DFT results

formula & space group & theory & remark & result \\
\hline
Pt9AuAl2 & P4/mmm, tetragonal & r²SCAN & - & electrons per atom (filled shells, Pt 5d) 9.0; band centre from the Fermi level (filled shells, Pt 5d) -3.45 eV; electrons per atom (filled shells, Au 5d) 9.6; band centre from the Fermi level (filled shells, Au 5d) -4.37 eV; electrons per atom (filled shells, Al 3p) 2.1; band centre from the Fermi level (filled shells, Al 3p) -5.09 eV \\
Sr2Pd4Al3 & Cmce, orthorhombic & r²SCAN & - & mean Bader charge (Sr) 1.33 e; mean Bader charge (Pd) -1.61 e; mean Bader charge (Al) 1.26 e \\
CaMg2Ag2 & I4/mmm, tetragonal & r²SCAN & - & states at the Fermi level per eV per atom of its element (Ca 3d) 0.57; states at the Fermi level per eV per atom of its element (Ag 4d) 0.031 \\
Na2NiAlO4 & P2/m, monoclinic & r2SCAN+U & - & distance to the next valence band of its spin 1.07 eV; distance to the valence top of the other spin 0.98 eV \\
Cs3ScPu2Te6 & C2/m & r2SCAN+rVV10 & - & electrons per atom (filled shells, Cs 5p) 6.0; band centre from the valence band top (filled shells, Cs 5p) -9.10 eV; electrons per atom (filled shells, Sc 3d) 1.6; band centre from the valence band top (filled shells, Sc 3d) -2.04 eV; electrons per atom (filled shells, Pu 6d) 2.1; electrons per atom (filled shells, Pu 5f) 5.3 \\
delafossite CuInO2 & - & r2SCAN + SOC & - & valence spin splitting 0.00 meV; valence spin splitting coefficient α 0.00 eV Å; conduction spin splitting 0.00 meV; conduction spin splitting coefficient α 0.00 eV Å \\
LaYSb & P4/nmm, tetragonal & r2SCAN+rVV10 & - & magnetisation 0.023 T; spin polarisation at Fermi level -45 % \\
MgNi2O4 & Cm, monoclinic & r2SCAN+U & - & gap slope with pressure -0.1 meV/GPa; calculated gap slope with log volume 0.01 eV; calculated least direct gap slope with log volume 0.83 eV; log moment slope with log volume 0.66; hydrostatic bulk modulus 179 GPa \\
Pd8As2Te & C2/m, monoclinic & r²SCAN & - & resistivity times mean free path along worst axis 28.8 ×10⁻¹⁶ Ω m² \\
Ta4FeSi3 & I4/mcm & r²SCAN & - & volume 14.9 Å³ per atom \\
ZnInAlSe4 & I-4, tetragonal & r2SCAN+rVV10 & - & bulk modulus 42 GPa \\
CaLaPd8B2 & P6/mmm, hexagonal & r²SCAN & - & colour CIELAB (L*) 80; colour CIELAB (a*) 0.00; colour CIELAB (b*) 2; colour CIELAB (C*) 2 \\
K3Li2NbF9 & P-3m1, trigonal & r2SCAN shifted to the HSE06 gap & - & refractive index at long wavelengths 1.48; electronic permittivity 2.18; refractive index at 589 nm 1.49; birefringence at long wavelengths 0.005; birefringence at 589 nm 0.009; onset of direct absorption at 1 per μm 2.34 eV \\
Pd8Pt2Te & C2/m & r²SCAN & metallic, and in good metals electrons carry most of the heat & bulk over shear modulus 4.71; longitudinal sound speed 4.23 km/s; transverse sound speed 1.72 km/s; mean sound speed 1.95 km/s; Debye temperature 232 K; minimum lattice thermal conductivity 0.69 W/(m K) \\
K3NbO(PO4)2 & P21/c & r²SCAN & - & electron density of states mass 9.7 m_e; effective density of conduction states at 300 K 7.6e+20 per cm³; distance to the next conduction band 0.00 eV; hole mass 40 m_e; hole density of states mass 18 m_e; effective density of valence states at 300 K 2e+21 per cm³ \\
PaSbSe4 & C2/m, monoclinic & r2SCAN+rVV10 & - & hole mass (at 14° from c) 0.31 m_e; hole mass (along b) 0.65 m_e; hole mass (at 14° from the normal to the bc plane) 1.6 m_e \\
Tl3CeBr6 & P21/c, monoclinic & r2SCAN+U & - & mean Bader basin volume (Tl) 33.8 Å³; mean Bader basin volume (Ce) 21.0 Å³; mean Bader basin volume (Br) 41.6 Å³ \\
Ta6C5 & C2/m, monoclinic & r²SCAN & - & reflectance (450 nm) 54 %; reflectance (550 nm) 59 %; reflectance (633 nm) 61 %; reflectance (650 nm) 61 % \\
Sr2RhIr3Si4 & P-4m2, tetragonal & r²SCAN & - & interband ε2 (0.5 eV) 59; interband ε2 (0.75 eV) 51; interband ε2 (1 eV) 42; interband ε2 (1.25 eV) 34; interband ε2 (1.5 eV) 24; interband ε2 (2 eV) 11 \\
Sr6MgCu2 & Immm, orthorhombic & r²SCAN & - & magnetic moment 0.05 μB per atom \\
Cs2TlCd2Cl7 & I4/mmm, tetragonal & r2SCAN+rVV10 shifted to the HSE06 gap & - & refractive index at long wavelengths 1.80; electronic permittivity 3.24; refractive index at 589 nm 1.84; birefringence at long wavelengths 0.005; birefringence at 589 nm 0.005; Abbe number 32 \\
Y6Pd2Au & Immm, orthorhombic & r²SCAN & - & resistivity times mean free path along worst axis 46.7 ×10⁻¹⁶ Ω m² \\
TiNbCu & P21/m, monoclinic & r²SCAN & - & site moments (Ti) 0.41 μB; site moments (Nb) -0.07 μB \\
Au2ZrSn & P4/mmm & r²SCAN & - & electrons per atom (filled shells, Sn 5p) 2.9; band centre from the Fermi level (filled shells, Sn 5p) -3.60 eV \\